First-principles data

- interstitial carbon in the asymmetric Σ17 (1 5̄ 5)/(7̄ 1̄ 1) boundary with 61.9° misorientation in fluorite-structured CoSi₂, stability rank 56 (of 107 sites, from the most stable down) by ML interatomic potential, 0.99 solute atoms per nm² of area: r²SCAN (remark: not checked against measurements; may depend on the cell's size) ΔE_seg relative to the lowest-energy bulk site in CoSi₂ (negative values favor segregation) 0.42 eV